Within HSE03, yttrium monocarbide (space group Cmcm) (lattice fixed to that of YB) (remark: without LO-TO splitting) is found to have a maximum zone-center phonon frequency (no LO-TO splitting) of 489 1/cm. Within hybrid DFT (HSE06), CrTiSiC3 (space group P3m1) (on the lattice of WTiSiC3) is found to have a net magnetic moment μ of 0.33 μB/atom. Within DFT-PBEsol, Al2 Mg1 Si2 (space group P-3m1) is found to have a formation energy of -0.01 eV atom⁻¹. Within DFT (r2SCAN), Gd2 Ni2 Sn1 (space group Immm) is found to have an average DOS within approximately ±0.2 eV of the Fermi level of 0.648 states/eV per atom, a spin polarization P close to the Fermi level of 42.44 % and a max. atomic spin moment ms of 6.920 Bohr magnetons. Ag1 Co1 Ir1 Ni1 (space group Pmm2) was studied in PET-OMat-S (machine-learned potential) (remark: without LO-TO splitting), where its maximum zone-center phonon frequency (no LO-TO splitting) equals 244 1/cm. Within DFT (r2SCAN), Na2CdSnSe4 (space group I-4) is found to have a static εr of 7.9. Within SG4, L12 Pt3In (space group Pm-3m) (remark: without LO-TO splitting) is found to have a maximum zone-center phonon frequency (no LO-TO splitting) of 190 1/cm. Nb4C3 (space group C2/m) was studied in DFT (r2SCAN), where its bulk resistivity at room temperature equals 25.5 μΩ cm.